First-principles data

underdense amorphous InGaZnO4 of density 4.75 g/cm³, In atom (bonded to 5 O; 3.93 Å from the defect) at an O vacancy holding two H (charge 0; as two H on metals; the missing O was bonded to 2 In, 1 Ga and 1 Zn; nearest metals Zn at 2.0 Å, Ga at 2.4 Å, In at 2.5 Å, In at 2.5 Å and Ga at 3.3 Å); LAK on r²SCAN geometries (remark: such values missed their lab check, which had only other elements; a learned potential made the glass; the sign means little, as η is near 1); ¹¹⁵In quadrupolar coupling constant C_Q 252 MHz